Simulation summary

r²SCAN predicts that an interstitial N atom (N_i) in Pt (Fm-3m) (most stable site, N next to 4 Pt, N taken from N2 gas) (remark: this method missed its lab check on heats of solution; run without spin, though r2SCAN would give the crystal moments) has a solution energy (without zero-point energy) of 1.97 eV and a solution energy (with zero-point energy) of 2.02 eV.
RPBE//r2SCAN+rVV10 gives the etch step (*O)3Si(CH3) + HF(g) + H2O(g) → (*O)2SiF(CH3) + *OH + H2O(g) (HF breaking the Si-O back bond, with H2O as the proton's relay) on single-silanol-terminated (101) surface of α-cristobalite SiO2 with a hydroxyl density of 4.9 nm⁻² (1.63 nm² cell) (remark: not checked against measurements; a better way to the gas may need less) a desorption energy of the gaseous product of 0.12 eV.
GGA-PBEsol gives Er/F co-substituted anatase TiO2 with 1 Er on the Ti sublattice and 1 F on the O sublattice per 8 f.u. (lowest arrangement found, stress-free, space group Cm, the ideal anatase cell's axes a ≤ b, single domain at 0 K and fixed strain) (remark: the same calculation in r2SCAN+rVV10 missed its lab check; functionals disagree on whether it's polar; the cell is polar, so this may be a frozen ferroelectric's response) a permittivity between fields of ±1 MV/cm (along b) of 123, a polarization induced by 1 MV/cm (along b) of 10.80 μC/cm² and an energy density stored at 1 MV/cm (along b) of 4.01 J/cm³.
GGA-PBEsol gives CaNiN (P4_2/mmc) (remark: not checked against measurements) a squared Drude plasma energy (along a) of 23.5 eV² and a squared Drude plasma energy (along c) of 0.892 eV².
r2SCAN ΔSCF on r2SCAN+rVV10 geometries predicts that an O atom (in CO; bonded to C) of the adsorbed product of the step Mo(CO)6 → Mo(CO)5* + CO* on clean Al(111) (coverage 0.91 per nm²) (remark: its lab check passed, but had no case like this; the product may have lower forms) has a core-level O 1s binding energy (from the Fermi level, calibrated to one measured line) of 532.68 eV.
ωB97M-V//ωB97X-D3(BJ) predicts that gaseous Si2 (name: disilicon) (remark: not checked against measurements) has a vertical ionization energy of 7.83 eV, a vertical electron affinity of 1.87 eV and an anion vertical detachment energy of 1.96 eV.
r2SCAN+rVV10 predicts that the reaction MoCp2H2 → MoH(C5H5)2* + H* (MoCp2H2 = bis(cyclopentadienyl)dihydridomolybdenum) on clean W(110) (1.13 nm² cell) (remark: this method missed its lab check on barriers) has a transition-state energy (relative to the separated reactants) of -5.06 eV.
r2SCAN on r2SCAN+rVV10 geometries gives the adsorbed product of the step NH3 → NH2* + H* (NH3 dissociates at a bond to H) on Mo(110), with half a layer of O in threefold hollows (2×1) (coverage 0.89 per nm²) (remark: the product may have lower forms) a work function with the adsorbate of 4.84 eV.
harmonic transition-state theory on rev-vdW-DF2 gives the reaction Ru(C6H6)(chd)* → Ru(cyclo[CCHCHCHCHCH])(chd)* + H* on Ru(0001) precovered with 2.5 CN per nm² (1.59 nm² cell, chd: 1,3-cyclohexadiene) (remark: this method missed its lab check on clean surfaces' barriers; any barrier to entering the layer is left out) a log10 of the reaction probability per collision from the gas (300 °C, if the layer doesn't block it) of 0.0.
r²SCAN gives layered hexagonal phase of ZnO with a calcium cation fraction of 8.33%, constrained to stay flat (stress-free, one quasi-random Zn44Ca4O48 cell) (remark: not checked against measurements) a lattice constant a of 3.460 Å and a lattice constant c of 4.502 Å.
rev-vdW-DF2//r2SCAN+rVV10 predicts that Al(NMe2)3 adsorbed on Si(100)-(2×1), with one Cl on each dimer atom (coverage 0.85 per nm², reacted: AlC6H18N3Cl (with Cl from the surface, on Si)) (remark: not checked against measurements; counts from the monomer, though the vapour can be largely dimers; other products may be lower) has a reactive adsorption energy from the gas (negative if exothermic) of -0.75 eV.
rev-vdW-DF2 gives SiCl2OCH(CH3)2(a) → CH3CH(CH3)O(a) + SiCl2(a) on the Si-terminated (111) surface of TiSi2 with the C54 structure (remark: this method missed its lab check) an activation barrier from the adsorbed reactant of 0.68 eV.
RPBE on rescaled rev-vdW-DF2 geometries gives near-surface outward diffusion of atomic O in the Al-terminated RuAl(100) slab (1.4 O atoms/nm², from its most stable site up to 2.15 Å deep to that on the surface) (remark: not checked against measurements) an overall barrier (without zero-point energy) of 0.30 eV.
r2SCAN-D4//ωB97X-D3(BJ) predicts that the gas-phase reaction HCl + Si(NH2)4 → NH3 + SiCl(NH2)3 (second reactant: a molecular model of an amino group; surface modeled: silicon nitride) (remark: not checked against measurements) has a reaction enthalpy at 298 K of -43.3 kJ/mol.
GGA-PBEsol gives the band of the rock of NH2 bonded to Si (the lower in wavenumber of 2 such; 2 modes per cell) at the reacting site after the step N-H* + MoCl5 → N-MoCl4* + HCl on β-Si3N4(0001) with 6.0 NH2 and 6.0 NH per nm² (1.5 nm² cell) (remark: such values missed their lab check in r2SCAN+rVV10; the product may have lower forms; less sure, as it couples to atoms that were held) a harmonic wavenumber (intensity-weighted mean) of 773 cm-1.
HISS predicts that O interstitial in 3:1:1 (In:Ga:Zn) amorphous In-Ga-Zn oxide (Fermi level at the conduction band minimum, against ½O2) (remark: a learned potential made the glass; not checked against measurements, and a related check on crystals missed) has a standard deviation over sites of the formation energy (charge 0) of 0.22 eV and a standard deviation over sites of the formation energy (charge -2) of 0.46 eV.
GGA-PBEsol gives BaPd5 (P6/mmm) (r2SCAN structure) a ballistic conductance per area (across the (0001) plane) of 0.785 ×10¹⁵ S/m², a ballistic conductance per area (across the (10-10) plane) of 0.550 ×10¹⁵ S/m², a ballistic conductance per area (across the (11-20) plane) of 0.554 ×10¹⁵ S/m² and a ballistic conductance per area (across the (10-11) plane) of 0.753 ×10¹⁵ S/m².
r²SCAN gives sigma-5 (310)[001] symmetric tilt grain boundary in fcc Cu with Ni impurity (substituting on the most compressed Cu site, one solute atom per 0.81 nm²) (remark: this method missed its lab check) a segregation energy from a substitutional site in bulk Cu (negative if bound) of 0.15 eV.
RPBE-D3//r2SCAN+rVV10 predicts that OH adsorbed on hydroxylated β-Ga2O3(010), with 5.8 terminal OH and 5.8 bridging OH per nm² (coverage 0.73 per nm², intact) (remark: not checked against measurements) has an adsorption energy (negative if bound) of -0.98 eV.
LAK on r2SCAN geometries gives an O atom (bonded to 1 Ga and 2 Zn at 1.83 to 1.92 Å) in amorphous Ga-Zn oxide (Ga:Zn = 5:1) (defect-free, quenched sample 2) (remark: such values missed their lab check; a learned potential made the glass) a quadrupole coupling C_Q of ¹⁷O of 4.03 MHz.
r2SCAN on r2SCAN+rVV10 geometries predicts that a Cl atom (bonded to Ti, and to Mg of the surface; one of 4 alike) of intact adsorbed TiCl4 on clean MgO(100) (coverage 0.71 per nm²) (remark: a bond of the surface opens) has a Bader charge of Cl (ground state) of -0.65 e, a Bader charge of Cl (with the core hole, counting its charge) of 0.03 e and an adsorbate's gain of Bader electrons with the core hole (which overstates the charge transfer) of 0.18.
scalar-relativistic LDA gives a free pair of neutral phosphorus and xenon atoms (lowest electronic state found, relative to the separate atoms) (remark: not checked against measurements) an interaction energy (0.25 Å apart) of 8474.3 eV, an interaction energy (0.3 Å apart) of 5652.4 eV, an interaction energy (0.35 Å apart) of 3859.8 eV, an interaction energy (0.4 Å apart) of 2705.5 eV, an interaction energy (0.45 Å apart) of 1963.6 eV and an interaction energy (0.5 Å apart) of 1471.6 eV.
HSE06 on r2SCAN+rVV10 geometries predicts that the (10-10) 180° domain wall in wurtzite Al0.750Gd0.250N (the zigzag inversion boundary IDB*, one random arrangement of 216 sites) (remark: not checked against measurements) has a wall energy of 106 mJ/m² and a mean barrier for the wall to move one step, held flat of 437 mJ/m².
r2SCAN+rVV10 gives a surface Zn atom (bonded to 3 O, and to O of the adsorbate; 0.7 Å below the adsorbate-free surface's top heavy atom; one of 3 alike) beside reacted Si(OEt)4 (split into C6H15O3Si (on O and Zn) and C2H5O (on Zn)) on clean surface of InGaZnO4 in the amorphous phase (coverage 0.86 per nm²) (remark: one small patch, and a learned potential made the glass; other products may be lower) a shortest bond length Zn-O of 1.88 Å, a longest bond length Zn-O of 2.05 Å and a bond length Zn-O (to the adsorbate) of 1.93 Å.
HISS + transition-state theory with a kT/h prefactor gives near-interface O vacancy in HfO2/Si(001) (0.3 Å into the amorphous HfO2 from interface 1, the upper (001) face of Si against HfO2, total charge 0, reaction: among the atoms of the O vacancy + H2, a step that breaks Si-H, Si-H and O-Hf and forms Si-H and Si-H) (remark: one path at one site in one model; a more direct path may be much lower; not checked against measurements) a log10 of the zero-point-corrected forward rate per second (at 125 °C) of -3.3, a log10 of the zero-point-corrected forward rate per second (at 400 °C) of 3.5, a log10 of the zero-point-corrected reverse rate per second (at 125 °C) of 0.4 and a log10 of the zero-point-corrected reverse rate per second (at 400 °C) of 5.7.
rev-vdW-DF2 predicts that a single Si_Al defect 4.0 Å beneath the Al-terminated Al3Ti(110) surface has a height of Si above the clean surface's top atoms of -3.98 Å, a displacement of Si from the lattice site of 0.02 Å, a distance from Si to the nearest Ti of 2.59 Å, a distance from Si to the nearest Al of 2.88 Å, a Bader charge of Si of -1.25 e and a largest displacement of a host atom of 0.14 Å.
r2SCAN-D4//ωB97X-D3(BJ) predicts that the gas-phase electron–ReS3 collision process yielding the ReS2⁺ fragment ion, a neutral S atom and 2 free electrons (remark: not checked against measurements; a ground state's spin is unsure) has a thermochemical threshold energy at 0 K of 13.54 eV.
ωB97M-V//ωB97X-D3(BJ) predicts that the gas-phase dissociative ionization e⁻ + AlCl(OMe) → Al(OMe) + Cl⁺ + 2 e⁻ (remark: not checked against measurements) has a thermochemical threshold energy at 0 K of 15.79 eV.
ωB97M-V//ωB97X-D3(BJ) gives the gas-phase abstraction Rh(MeCp)(chd) + H → Rh(cyclo[C(CH2)CHCHCHCH])(chd) + H2 (chd: 1,3-cyclohexadiene) a Eckart tunneling factor at the highest transition state (100 °C) of 4.2, a Eckart tunneling factor at the highest transition state (200 °C) of 2.4, a Eckart tunneling factor at the highest transition state (300 °C) of 1.8 and a Eckart tunneling factor at the highest transition state (400 °C) of 1.5.
rev-vdW-DF2 gives a 5-atom Ta cluster on hydroxylated α-Al2O3(0001), with 15.3 bridging OH per nm² (lowest form found, unreacted with the surface) (remark: the same calculation in r2SCAN+rVV10 missed its lab check; rests on an intact structure that is metastable against reacting with the surface) a binding energy per atom against isolated adatoms (positive if bound) of 3.75 eV, an energy to detach one atom as an isolated adatom of 5.01 eV, an energy per atom relative to the bulk metal of 3.04 eV, a binding energy per atom against free atoms (positive if bound) of 5.22 eV and an energy to split into adsorbed clusters of 3 and 2 atoms of 6.70 eV.
HSE06-D3(BJ)//r2SCAN+rVV10 with a CCSD(T) cluster correction gives the reaction H2(g) + Cl* → H* + HCl(g) (exchange with a surface group; the two bonds swap partners) at a surface Ge atom next to Si on Si(001)-(2×1)-Cl surface (2.36 nm² cell) (remark: not checked against measurements; other bonds change too) a reaction energy (from the separated reactants to the separated products) of 0.48 eV, a reaction energy (from the separated reactants to the adsorbed products, before desorption) of 0.32 eV and a desorption energy of the gaseous product of 0.16 eV.
rev-vdW-DF2 predicts that SiH3-covered Si-terminated tetragonal MoSi2(112) (1.24 nm² cell) has a work function (0.8 per nm²) of 4.63 eV, a mean Bader charge per adsorbate (0.8 per nm²) of 0.05 e, a work function (2.4 per nm²) of 4.75 eV, a mean Bader charge per adsorbate (2.4 per nm²) of 0.05 e, a work function (3.2 per nm²) of 4.81 eV and a mean Bader charge per adsorbate (3.2 per nm²) of 0.06 e.